Simulation summary

[DFT (PBEsol)] tetragonal ordered Mg0.2Hg0.4Zn0.4Te [I-4m2, tetragonal], (100) face, 6.7 Å film: surface energy = 0.28 J/m2
[optB88-vdW] Sn4SbP2 [R-3m], (10-11) surface, 3.5 Å film (remark: doubtful: it includes the strain energy of another functional's geometry): surface energy = 0.63 J/m2
[DFT (PBEsol)] β-platinum dioxide [Pnnm, orthorhombic], (110) face, 12.7 Å film: surface energy = 1.28 J/m2
[DFT (r2SCAN)] monoclinic MgSiPAs [Cc, monoclinic], (010) face, 16.5 Å film: surface energy = 0.82 J/m2